Within PBEsol+D3(BJ), a sheet of SnS2 (two layers, turned 180°, S over Sn) is found to have an EA of 5.7 eV.

A sheet of GaS was studied in PBE+D3, where its EA equals 3.7 eV.